First-principles data

TaFe2S4 (space group No. 8), same cell size and shape as VFe2S4; r2SCAN (remark: doubtful: the cells may be in different spin or electronic states, so their differences needn't come from the stated change); mean distance to the nearest neighbour: 2.241 Å; mean distance from the Ta site to its 9 nearest neighbours: 2.541 Å